r2SCAN meta-GGA gives the (010) facet of orthorhombic Ba2Y3Ge4 (Pnma) an IP of 3.63 eV.